## RbKUBr6 [P-31c, no. 163]
DFT-HSE06 results
computed electronic band gap: 3.2 eV